1. Cl-substituted a-HfO2 (initially bare, 5.0 O nm⁻² replaced, 2 Cl for each), surface unit cell of 1.20 nm²: HSE06//r2SCAN+rVV10 (remark: a rebuilt layer, which a real surface needn't reach; one patch of a glass that a learned potential made) shift of the vacuum level from the unmodified surface (against the potential deep in the slab) 1.51 eV
2. AlN(10-10), with one OH on each top Al and one H on each top N, after replacing 2.2 OH per nm² by F, 0.93 nm² cell: r2SCAN+rVV10 (remark: the starting surface has a lower form) shift of the vacuum level from the unmodified surface (against the potential deep in the slab) 0.47 eV
3. silanol-terminated alpha-cristobalite SiO2 (101) surface (4.9 single OH/nm²) after a HF uptake of 2.5 molecules/nm², surface unit cell of 1.63 nm²: r2SCAN+rVV10 shift of the vacuum level from the unmodified surface (against the potential deep in the slab) 0.53 eV
4. 4H-SiC(0001), with one H on each top Si atom, after adsorbing 1.0 HF per nm², surface unit cell of 0.98 nm²: HSE06//r2SCAN+rVV10 (remark: a rebuilt layer, which a real surface needn't reach; on the hexagonally stacked one of this polytype's two terraces; r2SCAN+rVV10 missed its lab check on level shifts) shift of the vacuum level from the unmodified surface (against the potential deep in the slab) 0.12 eV
5. a rearranged form of amorphous InGaZnO4 with OH, after adsorbing 1.7 HF per nm², 1.16 nm² cell: HSE06//r2SCAN+rVV10 (remark: a rebuilt layer, which a real surface needn't reach; one patch of a glass that a learned potential made) shift of the vacuum level from the unmodified surface (against the potential deep in the slab) 0.00 eV
6. GaN(10-10) slab with 3.0 HCl per nm² adsorbed on its originally bare surface, surface unit cell of 0.99 nm²: r2SCAN+rVV10 shift of the vacuum level from the unmodified surface (against the potential deep in the slab) 1.10 eV
7. hydroxylated bixbyite In2O3(111), with 3.4 bridging OH per nm², after replacing 2.3 OH per nm² by F, 1.78 nm² cell: RPBE//r2SCAN+rVV10 shift of the vacuum level from the unmodified surface (against the potential deep in the slab) 0.98 eV
8. a rearranged form of amorphous Si3N4 with F and NH, after replacing 3.4 N per nm² by 3 F each, 1.16 nm² cell: RPBE//r2SCAN+rVV10 (remark: a rebuilt layer, which a real surface needn't reach; one patch of a glass that a learned potential made) shift of the vacuum level from the unmodified surface (against the potential deep in the slab) 0.70 eV
9. reconstructed clean β-Ga2O3(010) surface after adsorption of 0.7 HBr molecules per nm², surface unit cell of 1.37 nm²: rev-vdW-DF2//r2SCAN+rVV10 shift of the vacuum level from the unmodified surface (against the potential deep in the slab) -0.29 eV
10. hydroxylated bixbyite Y2O3(111), with 3.1 bridging OH per nm², after adsorbing 4.1 HF per nm², 1.94 nm² cell: r2SCAN+rVV10 shift of the vacuum level from the unmodified surface (against the potential deep in the slab) -0.15 eV
11. HBr adsorbed on clean Ge(100)-p(2×2) with tilted dimers, 6.3 molecules nm⁻², surface unit cell of 1.28 nm²: rev-vdW-DF2//r2SCAN+rVV10 (remark: a rebuilt layer, which a real surface needn't reach; r2SCAN+rVV10 missed its lab check on level shifts) shift of the vacuum level from the unmodified surface (against the potential deep in the slab) 0.96 eV
12. Cl adsorbed on clean InP(110), coverage 1.4 nm⁻², surface unit cell of 1.47 nm²: rev-vdW-DF2//r2SCAN+rVV10 (remark: r2SCAN+rVV10 missed its lab check on level shifts) shift of the vacuum level from the unmodified surface (against the potential deep in the slab) 0.41 eV
13. Si(111), with one H on each top Si atom, after adsorbing 1.7 H per nm², 1.15 nm² cell: HSE06//r2SCAN+rVV10 (remark: a rebuilt layer, which a real surface needn't reach; r2SCAN+rVV10 missed its lab check on level shifts) shift of the vacuum level from the unmodified surface (against the potential deep in the slab) 0.14 eV
14. hydroxylated anatase TiO2 (001) surface, terminal OH density 4.7 nm⁻², following replacement of 4.7 OH nm⁻² by Br, surface unit cell of 1.28 nm²: RPBE//r2SCAN+rVV10 shift of the vacuum level from the unmodified surface (against the potential deep in the slab) 0.69 eV
15. hydroxylated α-Al2O3(0001), with 15.3 bridging OH per nm², after replacing 5.1 OH per nm² by Br, 1.37 nm² cell: rev-vdW-DF2//r2SCAN+rVV10 (remark: a rebuilt layer, which a real surface needn't reach) shift of the vacuum level from the unmodified surface (against the potential deep in the slab) 3.60 eV
16. fluorinated wurtzite ZnO(0001) (5.6 bridging F/nm²) after substitution of 5.5 O/nm² by 2 F each, surface unit cell of 1.08 nm²: rev-vdW-DF2//r2SCAN+rVV10 (remark: the polar slab has an unscreened field) shift of the vacuum level from the unmodified surface (against the potential deep in the slab) 0.88 eV
17. initially clean monoclinic ZrO2(-111) with 6.8 HBr per nm² adsorbed, surface unit cell of 1.33 nm²: rev-vdW-DF2//r2SCAN+rVV10 (remark: a rebuilt layer, which a real surface needn't reach) shift of the vacuum level from the unmodified surface (against the potential deep in the slab) 1.44 eV
18. hydroxyl-terminated MgO(111) slab with 13.1 bridging OH per nm², modified by substituting Cl for 3.3 OH per nm², surface unit cell of 0.92 nm²: r2SCAN+rVV10 shift of the vacuum level from the unmodified surface (against the potential deep in the slab) 2.29 eV
19. Si0.5Ge0.5(100), with OH on each dimer's Si and H on its Ge, on alternate sides of the row, after replacing 1.6 OH per nm² by F, surface unit cell of 1.23 nm²: rev-vdW-DF2//r2SCAN+rVV10 (remark: one random arrangement of the alloy; r2SCAN+rVV10 missed its lab check on level shifts) shift of the vacuum level from the unmodified surface (against the potential deep in the slab) 0.46 eV
20. HF-adsorbed hydroxylated hexagonal La2O3(0001) (3.3 HF nm⁻², rearranged OH termination), surface unit cell of 1.20 nm²: HSE06//r2SCAN+rVV10 (remark: a rebuilt layer, which a real surface needn't reach) shift of the vacuum level from the unmodified surface (against the potential deep in the slab) 0.38 eV